Computed values

Within r2SCAN+rVV10, LiSr2Mg2N3 (R-3m) is found to have a formation energy of -0.65 eV per atom.
(SCl3)(SO3Cl) (P-3) was studied in r2SCAN+D4, where its formation energy equals -0.64 eV per atom.
VW4C4N (#25) was studied in DFT (r2SCAN), where its formation energy equals -0.37 eV per atom.
KAuCO3 (#51) was studied in HSE06+D3, where its formation energy equals -1.28 eV per atom.
Within DFT (r2SCAN), BaHgZn (#62) is found to have a formation energy of -0.40 eV per atom.
Within DFT (r2SCAN), Sr11Cu2S7 (#160) is found to have a formation energy of -1.72 eV per atom.
chromium(IV) fluoride (CrF4) (#14) was studied in r2SCAN+U, where its formation energy equals -2.57 eV per atom. Experiment gives CrF4 (phase not stated) a formation enthalpy of -1248 kJ/mol.
Mg2Ti2NbN5 (I41/a) (no spin) was studied in DFT (r2SCAN), where its formation energy equals -1.51 eV per atom.
Within r2SCAN+rVV10, NaCaUCl6 (P3) is found to have a formation energy of -2.46 eV per atom.
Within r2SCAN+rVV10, BaScS2Cl (#62) is found to have a formation energy of -2.48 eV per atom.
barium fluorotitanate (BaTiF6) (#166) was studied in r2SCAN+U, where its formation energy equals -3.95 eV per atom.
MnP (P213) (no spin) was studied in DFT (r2SCAN), where its formation energy equals -0.32 eV per atom. In experiments on MnP (phase not stated), the formation enthalpy is -96.3 kJ/mol (298 K, relative to white phosphorus).
K4HgO2F2 (#139) was studied in r2SCANh, where its formation energy equals -1.95 eV per atom.
Co2Se2BrCl (#25) was studied in r2SCAN+rVV10, where its formation energy equals -0.49 eV per atom.
orthorhombic YFO was studied in r2SCAN+rVV10, where its formation energy equals -2.87 eV per atom.
La3Ni2O7 (I4/mmm) was studied in DFT (r2SCAN), where its formation energy equals -2.77 eV per atom.